{"compound": "Ba2MgSn6", "space_group": "P-3m1, No. 164", "method": "MACE-MPA-0 (machine-learned potential)", "G_H [GPa]": 16.39, "isotropic Young's modulus in the Voigt–Reuss–Hill (VRH) scheme [GPa]": 42.72, "elastic stiffness coefficient c11 [GPa]": 60.76, "elastic stiffness coefficient c12 [GPa]": 29.29, "elastic stiffness coefficient c13 [GPa]": 21.28, "elastic stiffness coefficient c33 [GPa]": 61.53}
{"compound": "Cd3ZnSe2Te2", "space_group": "Pmm2", "system": "neutral Cd vacancy (site 3 of 3), 32-atom cell, from the pure elements", "method": "PBEsol", "energy of formation [eV]": 2.46}
{"compound": "Ni4S", "system": "(001) thin film, about 10 Å thick, with Cu for the outermost Ni", "method": "r2SCAN", "work function [eV]": 4.23}
{"compound": "SbS2", "system": "bismuth-on-sulfur substitution (BiS) (next to 1 Sb) in a sheet, 1 in 20", "method": "r2SCAN", "energy of substitution [eV]": 1.65}
{"compound": "NbPd2", "space_group": "Immm, No. 71", "method": "r2SCAN", "unit-cell parameter a [Å]": 2.828, "unit-cell edge length b [Å]": 3.926, "c lattice constant [Å]": 8.417}
{"compound": "CoTi2Ge2 (100) surface", "space_group": "P4/mbm, No. 127", "system": "6.1 Å film", "method": "HSE06", "remark": "doubtful: it includes the strain energy of another functional's geometry", "γ_surf [J/m^2]": 1.84}
{"compound": "Ta4ReWMn2", "space_group": "Pmm2, No. 25", "method": "BEEF-vdW", "formation energy from the elements [eV/atom]": -0.24}
{"compound": "MgHg4STe4", "space_group": "I-4m2, No. 119", "method": "r2SCAN+D3(BJ)-ATM", "formation energy from the elements [eV/atom]": -0.34}
{"compound": "B2 RhIn", "system": "hafnium-on-rhodium substitution (HfRh), 1 in 16", "method": "PET-OMAD-S (machine-learned potential)", "energy of substitution [eV]": 1.26}
{"compound": "AsNbO4", "space_group": "P-1, No. 2", "system": "two-dimensional crystal, 1 layer", "method": "r2SCAN+D3(BJ)-ATM", "average electron effective mass [m0]": 1.92}
{"compound": "Sr2AuN", "space_group": "R3m", "system": "(11-20) surface, 7.6 Å film", "method": "r2SCAN", "average distance from each atom to its closest neighbor [Å]": 2.493, "slab thickness d between the centres of the outermost atoms [Å]": 5.943, "minimum distance between any two atoms [Å]": 2.347}
{"compound": "Au2Bi3", "space_group": "P63/mmc", "system": "In substituting for Au, 1 in 12", "method": "r2SCAN", "unit-cell parameter a [Å]": 4.874, "c lattice constant [Å]": 13.53, "⟨d⟩ from the doped site to its 8 NNs [Å]": 3.141, "volumetric strain based on volume per atom [%]": 1.405}